Simulation summary

1. a shorted capacitor of polar (Pca21) HfO2 (111) between Ru(0001) electrodes, 6 cation planes thick, hcp Ru strained to fit the film, abrupt single-domain model, polarization counted from cubic fluorite, with 1/2 O removed and 1/2 F added for each outermost cation at its top interface, polarized away from the top interface, at the interface that the polarization points away from: r2SCAN+rVV10 (remark: not checked against measurements) greatest height of the film's O beyond its outermost cations 0.82 Å